DFT results

MnCu8 in I4/mmm
functional: r²SCAN+rVV10
bulk modulus: 158 GPa

Ga9As8N in P1
functional: derived from HSE06, and from the study of doping limits (r²SCAN, against HSE06's band edges)
energy span from the hole-doping limit to the electron-doping limit: 1.44 eV

Ag2ZnSiSeS3 in Cm
functional: r²SCAN+rVV10
ρ: 4.74 g/cm³
decomposition energy ΔEd (compound minus competing phases): 48 meV per atom
energy of cohesion: 3.63 eV atom⁻¹

ordered Ga0.5Al0.5N in P3m1, (10-10) slab
functional: HSE06, as a correction to r²SCAN+rVV10
HSE06-calculated ionization energy (IE): 6.53 eV
HSE06 electron affinity of the most stable surface: 2.10 eV